First-principles data

interstitial H near SiO₂ on the (0001) and (000-1) faces of 4H-SiC, 4.1 Å into the amorphous SiO2 from interface 2, the C face, (000-1), of 4H-SiC against SiO2, bonded to 1 O at charge +1, bonded to 1 Si at charge -1 / HISS (remark: one site in one model; the same calculation in HSE06 missed its lab check) / Et − Ev (+1/-1), 4H-SiC: 3.35 eV
V_O near the Al₂O₃/4H-SiC(0001) interface, interface 2 between 4H-SiC (C face, (000-1)) and amorphous Al₂O₃, 3.1 Å into the Al₂O₃, 3 Al nearest neighbours / hybrid DFT (HSE06) (remark: one site in one model; a nearby site is lower; a lower state of another sort isn't counted; this method missed its lab check) / Et − Ev (+1/0), 4H-SiC: 1.53 eV / (+1/0) level below EC of 4H-SiC: 1.60 eV / +1/0 CTL referenced to the VBM of amorphous Al₂O₃: 3.70 eV / separation between the amorphous Al₂O₃ conduction-band edge and the +1/0 trap level, EC − Et: 1.74 eV